Calculated properties

Au/Ti(0001) (single adatom, 1.5% biaxial compression) was studied in GGA-PBEsol (remark: the program warned about an electronic state), where its distance to the nearest Ti atom (at the easiest hop's saddle) equals 2.60 Å, its height above the clean surface's outermost atom (at the easiest hop's saddle) equals 1.94 Å and its magnitude of its Hirshfeld spin moment (at the easiest hop's saddle) equals 0.01 μB.